Computed values

* tetragonal IrCu in P4/mmm: GGA-PBEsol bulk modulus K 260 GPa
* CaMgAsCl in Pmm2: DFT-LDA bulk modulus K 46 GPa
* tetragonal LiCaSb in P4/nmm: GGA-PBEsol bulk modulus K 39 GPa
* tetragonal In3As2Sb in I-4m2: PBE+D4 bulk modulus K 49 GPa
* PtFeNi6 in Cmmm: SevenNet-0 (machine-learned potential) bulk modulus K 213 GPa
* monoclinic CdHg4ZnTe6 in Cm: PET-OMat-S (machine-learned potential) bulk modulus K 34 GPa
* monoclinic HfZrAs2P2 in Pm: PET-MAD-S 1.6 (machine-learned potential) bulk modulus K 114 GPa
* NaIn3 in Pm-3m: MACE-MPA-0 (machine-learned potential) bulk modulus K 26 GPa
* cubic AuIn2 in Fm-3m: MACE-MPA-0 (machine-learned potential) bulk modulus K 52 GPa
* trigonal RuNiBi2 in P-3m1: vdW-DF-C09 bulk modulus K 114 GPa
* TaNb2WO8 in Cmm2: PET-OMAD-S (machine-learned potential) bulk modulus K 250 GPa
* Hf2CO in R-3m: SevenNet-l3i5 (machine-learned potential) bulk modulus K 199 GPa